Simulation summary

According to PET-MAD-S 1.6 (machine-learned potential), the neutral Cu self-interstitial in MoCu<sub>3</sub>Te<sub>4</sub> in No. 215 (32-atom host supercell, chemical potentials taken from the elemental phases) has a defect formation energy of 0.50 eV.
According to PET-OMat-S (machine-learned potential), the neutral Al vacancy (site 3 of 4) in NbMoCoAl<sub>9</sub> in No. 149 (36-atom host supercell, chemical potentials taken from the elemental phases) has a defect formation energy of 1.52 eV.